Simulation summary

With r²SCAN+rVV10, we obtain for α-NaOH an electron effective mass m* of 0.51 m₀.

With DFT-r2SCAN, we obtain for WMoTe3Se (Pm) an electron effective mass m* of 0.79 m₀.

With DFT-r2SCAN, we obtain for CaZn$_{2}$P$_{2}$ (P-3m1) an electron effective mass m* of 0.34 m₀.

Calculations on ordered ZnSe$_{0.5}$S$_{0.5}$ (Cmmm) with DFT-r2SCAN yield an electron effective mass m* of 0.18 m₀.

With r²SCAN+rVV10, we obtain for ZnGeSbP (P222$_{1}$) an electron effective mass m* of 0.28 m₀.

With DFT-r2SCAN, we obtain for Sr$_{3}$(BO$_{3}$)P (P6$_{3}$/mmc) an electron effective mass m* of 0.38 m₀.

Calculations on GaSeBr (Pnma) with r²SCAN+rVV10 yield an electron effective mass m* of 0.31 m₀.

Calculations on K$_{3}$Cu$_{3}$Bi$_{2}$ (R-3m) with r²SCAN+rVV10 yield an electron effective mass m* of 0.35 m₀.